{"formula": "gas-phase abstraction reaction of H atoms with Ta(CH3O)5 to give Ta(CH3O)4(HCHO) and H2", "xc": "ωB97X-D3(BJ)", "Hirshfeld charge on the Ta in the first product [e]": 0.88, "H-H distance (new bond in the second product) [Å]": 0.76, "H-H Mayer bond order (new bond in the second product)": 1.00}